HSE06 run on CSi7(100) surface (No. 12), film thickness 3.7 Å finished: calculated band gap = 0.0 eV
optB88-vdW run on LiCu2Si (Fm-3m), (110) surface, 8.0 Å film finished: calculated band gap = 0.0 eV
HSE06 run on AsLa2Pd(001) surface (No. 63), film thickness 4.4 Å finished: calculated band gap = 0.0 eV
HSE06 run on CsIBr2 (R-3m), (10-10) surface, 7.4 Å film finished: calculated band gap = 3.0 eV
HISS run on Ta3Cu2Al3 (P3m1), (11-20) surface, 10.9 Å film finished: calculated band gap = 0.0 eV
HSE03 run on AuAsTe, (010) film, about 8 Å thick (on the ordered crystal's own axes) finished: calculated band gap = 0.0 eV
r2SCAN+rVV10 run on C2Mn3PtV2 (No. 8) (remark: doubtful) finished: calculated band gap = 0.0 eV
rev-vdW-DF2 run on Ta5Ru (P4/mmm), (110) surface, 11.3 Å film finished: calculated band gap = 0.0 eV